Computed values

[transition-state theory on rev-vdW-DF2//r2SCAN+rVV10 (no better than guessing on published processes)] bare Cu(111) vs. methylated a-SiO₂ as a SiOCH model (2.8 nm⁻² Si-CH₃, 1.4 nm⁻² OH), initial uptake of triethylaluminium after the inhibitor (dimethylamino)trimethylsilane (100 Pa; a full layer wherever it stays), P_prec = 10 Pa (remark: this method missed its lab check on sticking probabilities; first steps on ideal surfaces, not a film's selectivity; one patch of a glass that a learned potential made; the limits are for a further step that takes 1 s or no time; the slab may have a lower form; this approach missed its lab check on selectivity; uptake on Cu(111) may be too high): lower limit of log10 of the uptake rate on Cu(111) over that on SiOCH (150 °C) = 10.7, lower limit of log10 of the uptake rate on Cu(111) over that on SiOCH (250 °C) = 8.9, lower limit of log10 of the uptake rate on Cu(111) over that on SiOCH (350 °C) = 7.7, upper limit of log10 of the uptake rate on Cu(111) over that on SiOCH (150 °C) = 13.6, upper limit of log10 of the uptake rate on Cu(111) over that on SiOCH (250 °C) = 12.3, upper limit of log10 of the uptake rate on Cu(111) over that on SiOCH (350 °C) = 11.3